Simulation summary

| Crystal | Case | Method | Remark | Defect level (+1/0) above EV of 4H-SiC [eV] | Defect level (0/-1) above EV of 4H-SiC [eV] |
|---|---|---|---|---|---|
| C on Si's site near the interface of nitrided SiO2 on the polar faces of 4H-SiC | 3.2 Å into the 4H-SiC from interface 1, the Si face, (0001), of 4H-SiC against nitrided SiO2 | r2SCAN meta-GGA | one site in one model; the same calculation in HSE06 missed its lab check | 0.33 | 2.13 |